Formula & Case & Functional & Remark & Result \\
\hline
AlMe3 adsorbed on fluorinated α-Al2O3(0001), with 15.3 bridging F per nm² & adsorbed as the whole molecule, 0.73 per square nanometre & RPBE-D3//r2SCAN+rVV10 & not checked against measurements; counts from the monomer, though the vapour can be largely dimers & adsorption energy (negative if bound) -0.38 eV \\
AlF$_3$ adsorbed on the Ru (0001) facet & - & RPBE//rev-vdW-DF2 & the same calculation in rev-vdW-DF2 missed its lab check & adsorption energy (negative if bound) -0.83 eV; formation energy (against Al(s), HF(g) and H2(g)) -4.34 eV \\
Al(CH$_3$)Cl$_2$/IrAl(110) with mixed Al/Ir termination & - & r2SCAN+rVV10//rev-vdW-DF2 & the same calculation in rev-vdW-DF2 missed its lab check & adsorption energy (negative if bound) -2.15 eV; formation energy (against Al(s), CH4(g), HCl(g) and H2(g)) -3.70 eV \\
C$_2$H$_4$ adsorbed on the Pt (111) facet & - & optB88-vdW//rev-vdW-DF2 & the same calculation in rev-vdW-DF2 missed its lab check & adsorption energy (negative if bound) -1.46 eV; formation energy (against CH4(g) and H2(g)) 0.86 eV \\
atomic Cl adsorbed on bare bixbyite Y2O3(111) & coverage 0.52 per nm² & RPBE-D3//r2SCAN+rVV10 & not checked against measurements; the gap nearly closes, so it's sensitive to the cell and method & adsorption energy (negative if bound) -2.48 eV; adsorption energy (against half a free Cl2 molecule) -1.19 eV \\
SiCl$_3$N(CH$_3$)$_2$/C49-TiSi$_2$(021) (Si-terminated, a < c < b) & - & RPBE//rev-vdW-DF2 & the same calculation in rev-vdW-DF2 missed its lab check & adsorption energy (negative if bound) 0.32 eV; formation energy (against CH4(g), NH3(g), SiH4(g), HCl(g) and H2(g)) 0.13 eV \\
SiH(NMe2)3 adsorbed on Si(100)-(2×1), with one Cl on each dimer atom & adsorbed as the whole molecule, 0.85 per square nanometre & RPBE-D3//r2SCAN+rVV10 & not checked against measurements; the gap nearly closes, so it's sensitive to the cell and method & adsorption energy (negative if bound) -0.47 eV \\
BuOH adsorbed on amorphous SiO2 with 2.1 OSiMe3 and 2.1 OH per nm² & adsorbed as the whole molecule, 0.69 per square nanometre & RPBE-D3//r2SCAN+rVV10 & not checked against measurements; distant slab atoms move, so it may depend on the cell's size; one small patch, and a learned potential made the glass; the surface is metastable, as it has a lower form & adsorption energy (negative if bound) -0.82 eV \\